We ran HSE06-D3//r²SCAN+rVV10 on HBr adsorbed on hydroxylated rutile SnO2(110), with 4.7 terminal OH and 4.7 bridging OH per nm² (coverage 0.78 per nm², intact) (remark: not checked against measurements; depends on the slab's thickness; at best metastable, as a reacted form is lower in r2SCAN+rVV10) and found that its E_ads (negative for stable adsorption) is -0.35 eV.
We ran r²SCAN+rVV10 in VASP on EtSH adsorbed on Si(110), with one H on each top Si atom (non-dissociative adsorption, θ = 0.80 nm⁻²) (remark: not checked against measurements) and found that its E_ads (negative for stable adsorption) is -0.29 eV.